Simulation summary

| Compound | System | Functional | Zero-point energy correction to the reaction energy to the separated products [eV] |
|---|---|---|---|
| otherwise Cl-covered Si(001)-(2×1) with SB steps (rebonded) | reaction Br* + H* → HBr(g) (recombinative desorption) at two neighbouring rebonded atoms at a step's foot (Si-Br and Si-H), surface supercell of 4.73 nm² | r2SCAN+rVV10 | -0.09 |